Computed values

## La2Zn2AlGa (Cm)
HSE12s results
density of electronic states g(E) within roughly 0.4 eV on either side of the Fermi level: 0.476 states/eV per atom

## CaZrP2O8 (P-3m1)
r²SCAN results
lowest zone-centre optic mode frequency (negative when imaginary): -103.4 cm⁻¹

## AgGeNO (Pmmn)
HSE06 results
remark: doubtful: it relaxed to a cell whose proportions differ from the given one's by over 8%
cell volume per atom: 11.5 A^3/atom

## TeICl (P1)
LDA results
remark: without LO-TO splitting
highest phonon wavenumber at q = 0 (without LO–TO splitting): 315 cm⁻¹